Computed values

Task: estimate the PBEsol on r2SCAN geometries result for gallium in place of an nickel atom in amorphous Ni50Zr50 (mean over sites) (remark: the same calculation in r2SCAN missed its lab check; a learned potential made the glass; only 2 sites gave a value; sites were chosen for an easy hop of the host's atom).
Answer: ΔQ relative to Ni self-diffusion (ΔE_m − E_b, vacancy mechanism, E_b > 0 for attraction) -0.07 eV

Task: estimate the RPBE on r2SCAN geometries result for boron in place of an nickel atom in amorphous Ni50Zr50 (mean over sites) (remark: the same calculation in r2SCAN missed its lab check; a learned potential made the glass; only 2 sites gave a value; sites were chosen for an easy hop of the host's atom).
Answer: ΔQ relative to Ni self-diffusion (ΔE_m − E_b, vacancy mechanism, E_b > 0 for attraction) 0.53 eV